Computed values

r2SCAN+rVV10 run on AlN:Zn,Ti (16.7 and 16.7 cat%, respectively), layered hexagonal structure with the layers fixed flat, clamped to the wurtzite phase's (0001) plane at +2% biaxial strain, one quasi-random Al32Zn8Ti8N48 cell finished: average Bader charge per Al atom = 2.52 e, average Bader charge per Zn atom = 1.15 e, average Bader charge per Ti atom = 2.04 e, average Bader charge per N atom = -2.21 e
rev-vdW-DF2 run on pristine (111) facet of Rh, ordered monolayer of the amine C6H7N (R-NH2 → RNH2*, R = phenyl), 4.6 molecules per nm², 2 per cell (remark: not checked against measurements) finished: Φ_bare = 5.46 eV
LAK with a full core hole on r2SCAN geometries run on amorphous GaZnO_x (Ga/Zn = 1/1), O atom (neighbours Ga at 1.81 Å (which has 5 O), Ga at 1.84 Å (4 O), Zn at 2.06 Å (4 O)), defect-free, quenched sample 3, 1 eV broadening, energy scale calibrated to ZnO's measured peak (remark: not checked against measurements; a learned potential made the glass) finished: cross section at the 1st of 3 maxima in the O K-edge NEXAFS spectrum = 0.92 Mb, O K-edge XANES peak height (absolute cross section, 2nd of 3 peaks) = 1.20 Mb, photoabsorption cross-section σ at the 3rd of 3 O K-edge peaks = 0.41 Mb
r²SCAN run on amorphous InGaO_x (In/Ga = 2/1), H atom (of a hydroxyl; nearest O at 0.981 and 1.80 Å; its O has In at 2.09 Å (which has 5 O), In at 2.12 Å (6 O)) at an O vacancy holding two H (charge +2; as one H on metal and a hydroxyl; the missing O was bonded to 2 In and 2 Ga; nearest metals Ga at 1.9 Å, In at 2.2 Å, In at 2.3 Å, Ga at 3.3 Å and Ga at 3.5 Å) (remark: such values missed their lab check, which had only other elements; a learned potential made the glass) finished: C_Q (e²qQ/h) of ²H = 0.242 MHz, quadrupolar asymmetry parameter η_Q = 0.07
G0W0@ωB97X-D3(BJ)//ωB97X-D3(BJ) run on gaseous Co(CO)2(NO)(NH3), name: amminedicarbonyl(nitrosyl)cobalt (remark: not checked against measurements; spin-contaminated) finished: IE of occupied level 13, numbered from the top with degenerate levels merged = 15.2 eV, IE of occupied level 14, numbered from the top with degenerate levels merged = 15.6 eV, IE of occupied level 15, numbered from the top with degenerate levels merged = 15.8 eV, IE of occupied level 16, numbered from the top with degenerate levels merged = 16.5 eV, IE of occupied level 17, numbered from the top with degenerate levels merged = 18.1 eV, IE of occupied level 18, numbered from the top with degenerate levels merged = 18.8 eV
r²SCAN run on missing O atom with H added, near the boundary of amorphous SiO2 on amorphous InGaZnO4, 3.1 Å into the amorphous InGaZnO4 from interface 2 (remark: one site in one model; a metastable level in HSE06; the glass itself may hold the carrier; the passivant doesn't stay bonded at the defect; its depth differs with its charge; the same calculation in HSE06 missed its lab check) finished: (+2/+1) charge transition level above the a-InGaZnO4 VBM = 1.01 eV
rev-vdW-DF2 run on amorphous InGaZnO4 with 6.9 OH per nm², band of the Ga-O stretch of OH bonded to Ga (mixed with the motion of the slab's own bonds; the higher in wavenumber of 2 such; one mode per cell) at the reacting site after the step O-H* + AlMe3 → O-AlMe2* + CH4, 1.2 nm² cell (remark: such values missed their lab check in r2SCAN+rVV10; one small patch, and a learned potential made the glass; the product may have lower forms) finished: harmonic vibrational wavenumber ν̃ = 641 cm-1
rev-vdW-DF2//r2SCAN+rVV10 run on Cu2O(111) at zero adsorbate coverage, reaction Cu* + HCl(g) + TMEDA(g) → Cu vacancy holding 1 H + CuCl(TMEDA)(g) (TMEDA = tetramethylethylenediamine) at a top Cu atom (originally bonded to 1 O), 1.24 nm² cell (remark: not checked against measurements; its electronic state is in doubt) finished: overall reaction energy per atom removed = -0.72 eV
PBEsol on r2SCAN geometries run on W2C (space group P-31m), vacancy-mediated Fe diffusion, on W's site, paired with a vacancy of W (remark: not checked against measurements; activation energies built on it missed their lab check) finished: migration barrier E_m (∥ [001]) = 2.81 eV, upper bound on the migration barrier for three-dimensional diffusion = 2.81 eV, maximum saddle-point energy of the dopant-moving jumps, with the lowest dopant–vacancy pair as zero = 1.87 eV
ωB97X-D3(BJ) run on the product complex of the gas-phase ligand exchange WH2Cl4 + AlH3 → WH3Cl3 + AlH2Cl, singlet finished: Cl-Al Mayer bond order (extra bond between the reactants) = 0.83, q_Hirshfeld (first reactant fragment) = -0.15 e
HSE06 run on β-Ga2O3 (space group C2/m), pair made of a Ti dopant on a Ga site and a Li dopant on a Ga site, charge +1, spin 1, on the Ga site with 4 O at a mean 1.84 Å and the Ga site with 6 O at a mean 2.00 Å, about C1 symmetry, nucleus: O with 3 Ga at 1.85 to 2.01 Å, 2.48 Å from the atom with the most spin finished: integrated p spin density inside the atomic PAW sphere = 0.124 electrons
RPBE//rev-vdW-DF2 run on Ir(acac)3 adsorbed on Ir(111) precovered with 3.7 CH3 per nm², 1.61 nm² cell, acac: acetylacetonate (remark: the same calculation in rev-vdW-DF2 missed its lab check on clean surfaces) finished: E_ads (negative if bound) = 3.19 eV, shift in adsorption energy vs. the clean surface (positive if weaker) = 1.67 eV
HSE06 run on ZrSiO4 (space group I41/amd), missing O atom, charge +1, spin 1/2, about Cs symmetry, nucleus: Zr with 7 O at 2.08 to 2.23 Å, 3.13 Å from the atom with the most spin (remark: this charge is never the stable one; the isotropic part lacks core polarization) finished: ⁹¹Zr anisotropic hyperfine coupling constant b (A∥ = a + 2b) = -2.51 MHz
r²SCAN run on interstitial H near the interface of SiO2 on Si0.5Ge0.5(001) strained to Si, 1.1 Å into the amorphous SiO2 from interface 2, bonded to 1 O at charge +1, bonded to 1 Si at charge -1, Fermi level at the VBM of Si0.5Ge0.5, against H2 molecules (remark: one site in one model; not checked against measurements) finished: ΔH_f (q = +1) = 1.16 eV, ΔH_f (q = -1) = 1.14 eV
r2SCAN molecular dynamics run on m-ZrO2(-111) fluorinated to 18.0 F atoms/nm², recoil ejection of ZrF from the surface, kick along the outward normal to the group ZrF as a whole with ligands that it shared with its neighbours, which has 3 Zr-O, 3 Zr-F and 1 F-Zr bonds to the surface and whose Zr lies 2.30 Å below the highest atom, 1.33 nm² cell at 0 K, one trajectory after a recoil of 17.5 eV, the departing fragment being the kicked atoms with any ligands that hung on them, less any that have broken away (remark: may be off, as the trajectory didn't conserve energy well) finished: sum of the atomic-sphere magnetic moments of the departing fragment at 94.34 fs = 0.00 μ_B, sum of the atomic-sphere magnetic moments of the departing fragment at 121.93 fs = 0.00 μ_B, sum of the atomic-sphere magnetic moments of the departing fragment at 156.41 fs = 0.00 μ_B, sum of the atomic-sphere magnetic moments of the departing fragment at 216.1 fs = 0.00 μ_B, sum of the atomic-sphere magnetic moments of the departing fragment at 278.72 fs = 0.00 μ_B, sum of the atomic-sphere magnetic moments of the departing fragment at 326.72 fs = 0.00 μ_B
ωB97M-V/C-PCM//B3LYP-D4 run on aqueous-phase In–O bond scission in the In2O3 cluster model In(OH)2(H2O)-OIn(OH)2(H2O) by HO2⁻ without O–O cleavage in the anion, 3 further explicit waters, etchant at 1 mol/L, a path on which the metal first binds the new group (remark: this method missed its lab check; the metal has fewer neighbors than in many solids, so may react far more easily than its film; the metal may hold too few waters; ωB97M-V's barriers on metals are below measured ones; forms with a further bridge, which can be much lower, were left out) finished: log10(k_Eyring/s⁻¹) per bond at 25 °C with 1 mol/L etchant = 5.3
r²SCAN run on BAs (space group F-43m), in tension along [221], other stresses relaxed finished: separation of the boron–arsenic neighbours most extended by the load at 12.5% applied tensile strain = 2.301 Å, separation of the boron–arsenic neighbours most extended by the load at 15% applied tensile strain = 2.369 Å, separation of the boron–arsenic neighbours most extended by the load at 17.5% applied tensile strain = 2.457 Å, separation of the boron–arsenic neighbours most extended by the load at 20% applied tensile strain = 2.586 Å
r2SCAN+rVV10//rev-vdW-DF2 run on elementary step AlH(CH3)2* → Al(CH3)2* + H* on NiAl(110) (Al/Ni termination) precovered with 2.4 cyclopentadienyl (Cp) per nm², 1.64 nm² cell (remark: the same calculation in rev-vdW-DF2 missed its lab check on clean surfaces' barriers; the layer rearranges into a higher form than its reference, and a lower one may exist; the search may have missed a lower arrangement of the layer; the clean surface's cell may differ in width) finished: transition-state energy relative to that on the clean surface, both referenced to the gas phase = 0.10 eV
r2SCAN+rVV10 run on initially unpassivated GaAs(110) with bromine adsorbed to an areal density of 5.9 atoms/nm², 1.35 nm² cell (remark: a rebuilt layer, which a real surface needn't reach; this method missed its lab check on level shifts) finished: modification-induced vacuum level shift, measured against the potential deep inside the slab = 1.12 eV
r2SCAN ΔSCF on HSE06 geometries run on non-crystalline Al2O3 layer over a non-crystalline SiO2 underlayer, O atom (bonded to 3 Al at 1.75 to 1.88 Å; 4.2 Å from the defect's centre; 5.3 Å into the amorphous Al2O3 from the other interface) at interstitial H (charge +1; 5.1 Å into the amorphous Al2O3 from the interface) in a stack (remark: atoms' shifts narrowly missed their lab check; one small model of the interface; includes a wider rearrangement of the stack) finished: E_B(O 1s, with defect) − E_B(O 1s, same atom without defect) = 0.41 eV
r²SCAN run on InP, pair made of a P antisite on the In site and a Mg dopant on an In site, charge +1, Cs symmetry, local vibrational mode: the 4th highest of 12 found about its light atoms (remark: further local modes may be missing) finished: ω_harm = 376 cm-1
ωB97X-D3(BJ) run on transition state of the gas-phase protolysis Pt(CH3O)(CH3)(cod) + CH3OH → Pt(CH3O)2(cod) + CH4, singlet path; cod: 1,5-cyclooctadiene finished: interatomic distance R(H-C) of the incipient bond = 1.38 Å, Mayer bond order (MBO) of the H–C bond being formed = 0.48
HSE06 on r2SCAN+rVV10 geometries run on aluminum and molybdenum co-doped HfO2, monoclinic P21/c polymorph, 12.5% and 6.25% of cation sites respectively, stress-free, one quasi-random Hf26Al4Mo2O64 cell (remark: not checked against measurements) finished: energy relative to the polar o-phase (Pca2_1) = -78.7 meV per formula unit
B2GP-PLYP-D3(BJ)//ωB97X-D3(BJ) run on gas-phase dissociation Y(OH)(OiPr)2 → Y(OiPr)2 + OH (remark: not checked against measurements) finished: bond dissociation energy (BDE) at 0 K = 5.21 eV